1. amorphous In-Ga oxide (In:Ga = 1:5), O atom (bonded to 1 In and 2 Ga; 3.22 Å from the defect) at an O vacancy holding two H (charge +2; as one H on metal and a hydroxyl; the missing O was bonded to 1 In and 2 Ga; nearest metals Ga at 1.8 Å, Ga at 1.9 Å, In at 2.5 Å, Ga at 3.2 Å and Ga at 3.6 Å): r²SCAN (remark: such values missed their lab check; a learned potential made the glass) quadrupole coupling C_Q of ¹⁷O 4.98 MHz, field-gradient asymmetry η 0.13
2. a-GaZnO (Ga:Zn = 1:1), O atom (bonded to 2 Ga and 2 Zn at 1.89 to 2.14 Å), defect-free, quenched sample 7: HSE06 on r2SCAN geometries (remark: such values missed their lab check; a learned potential made the glass) quadrupole coupling C_Q of ¹⁷O -3.42 MHz
3. amorphous phase of In-Ga-Zn-O with 5:1:6 cation stoichiometry, O atom (bonded to 1 In and 3 Zn; 3.39 Å from the defect) at interstitial H (charge +1; as a hydroxyl; nearest metals In at 2.6 Å, In at 2.7 Å, In at 2.7 Å, Zn at 2.9 Å and Ga at 2.9 Å): r²SCAN (remark: such values missed their lab check; a learned potential made the glass; includes a lasting rearrangement of the glass; the sign means little, as η is near 1) quadrupole coupling C_Q of ¹⁷O -2.09 MHz, field-gradient asymmetry η 0.97
4. amorphous phase of In-Ga-Zn-O with 3:2:1 cation stoichiometry, O atom (bonded to 3 In and 1 Zn; 3.16 Å from the defect) at interstitial H (charge -1; as H on metal; nearest metals In at 1.8 Å, Zn at 2.1 Å, Ga at 2.7 Å, Zn at 3.1 Å and Ga at 3.5 Å): r²SCAN (remark: such values missed their lab check; a learned potential made the glass; usually not the lowest form at this charge) quadrupole coupling C_Q of ¹⁷O 2.31 MHz, field-gradient asymmetry η 0.67
5. a-InZnO (In:Zn = 5:1), O atom (bonded to 1 In and 2 Zn at 1.92 to 2.08 Å), defect-free, quenched sample 7: HSE06 on r2SCAN geometries (remark: such values missed their lab check; a learned potential made the glass; the sign means little, as η is near 1) quadrupole coupling C_Q of ¹⁷O 4.43 MHz
6. amorphous InGaZnO4 of low density (5.24 g/cm³), O atom (bonded to 1 Ga and 2 Zn; 2.98 Å from the defect) at an O vacancy (charge +2; the missing O was bonded to 1 In, 1 Ga and 1 Zn; nearest metals Ga at 2.4 Å, In at 2.5 Å, Zn at 2.6 Å, Ga at 2.8 Å and Zn at 3.3 Å): r²SCAN (remark: such values missed their lab check; a learned potential made the glass; the sign means little, as η is near 1) quadrupole coupling C_Q of ¹⁷O 3.65 MHz, field-gradient asymmetry η 0.99
7. amorphous In-Ga-Zn oxide (In:Ga:Zn = 3:1:1), O atom (bonded to 3 In and 1 Ga at 1.82 to 2.39 Å), defect-free, quenched sample 8: HSE06 on r2SCAN geometries (remark: such values missed their lab check; a learned potential made the glass) quadrupole coupling C_Q of ¹⁷O -2.44 MHz
8. amorphous phase of In-Ga-Zn-O with 1:1:4 cation stoichiometry, O atom (bonded to 1 In and 3 Zn; 2.47 Å from the defect) at interstitial H (charge +1; as a hydroxyl; nearest metals Zn at 2.4 Å, Zn at 2.4 Å, Zn at 2.5 Å, Zn at 2.7 Å and In at 2.7 Å): HSE06 on r2SCAN geometries (remark: such values missed their lab check; a learned potential made the glass) quadrupole coupling C_Q of ¹⁷O 4.12 MHz
9. a-GaZnO (Ga:Zn = 5:1), O atom (bonded to 3 Ga; 3.42 Å from the defect) at an O vacancy (charge +2; the missing O was bonded to 3 Ga; nearest metals Ga at 1.6 Å, Ga at 2.2 Å, Ga at 2.6 Å, Ga at 3.3 Å and Ga at 3.4 Å): r²SCAN (remark: such values missed their lab check; a learned potential made the glass; includes a lasting rearrangement of the glass; the sign means little, as η is near 1) quadrupole coupling C_Q of ¹⁷O 4.57 MHz, field-gradient asymmetry η 0.93
10. amorphous phase of In-Ga-Zn-O with 1:2:1 cation stoichiometry, O atom (bonded to 2 Ga and 1 Zn; to 1 In, 2 Ga and 1 Zn without the defect; 2.85 Å from the defect) at interstitial H (charge +1; as a hydroxyl; nearest metals Ga at 2.3 Å, Ga at 2.4 Å, In at 2.8 Å, Ga at 2.9 Å and In at 3.0 Å): LAK on r2SCAN geometries (remark: such values missed their lab check; a learned potential made the glass; includes a lasting rearrangement of the glass) quadrupole coupling C_Q of ¹⁷O 4.77 MHz
11. amorphous In-Zn oxide (In:Zn = 1:2), O atom (bonded to 1 In and 3 Zn at 1.92 to 2.19 Å), defect-free, quenched sample 7: HSE06 on r2SCAN geometries (remark: such values missed their lab check; a learned potential made the glass) quadrupole coupling C_Q of ¹⁷O 2.06 MHz
12. amorphous In-Ga-Zn oxide (In:Ga:Zn = 1:1:2), O atom (bonded to 1 In, 1 Ga and 1 Zn; 3.65 Å from the defect) at an O vacancy (charge +2; the missing O was bonded to 1 Ga and 3 Zn; nearest metals Zn at 2.1 Å, Zn at 2.3 Å, Ga at 2.9 Å, Zn at 2.9 Å and Zn at 3.4 Å): HSE06 on r2SCAN geometries (remark: such values missed their lab check; a learned potential made the glass) quadrupole coupling C_Q of ¹⁷O -5.01 MHz